First-principles data

- wurtzite Al0.75Sc0.25N doped with 16.7% La on the cation sites, -2% biaxially strained (0001) film, disorder represented by a single Al28Sc12La8N48 SQS, concerted polarization flip through the flat-layered hexagonal structure: HSE06 on r²SCAN+rVV10 geometries (remark: not checked against measurements) energy barrier to polarisation reversal, ΔE_b 385.6 meV per formula unit